Calculated properties

a-InGaZnO4, O atom (bonded to 2 In, 1 Ga and 1 Zn; to 2 In and 1 Zn without the defect; 2.59 Å from the defect) at interstitial H (charge -1; as H on metal; nearest metals In at 1.8 Å, In at 1.9 Å, Ga at 3.1 Å, Ga at 3.2 Å and Zn at 3.4 Å) | DFT-r2SCAN (remark: such values missed their lab check; a learned potential made the glass; usually not the lowest form at this charge; includes a lasting rearrangement of the glass) | C_Q(¹⁷O): 1.96 MHz | asymmetry parameter η of the electric field gradient tensor: 0.51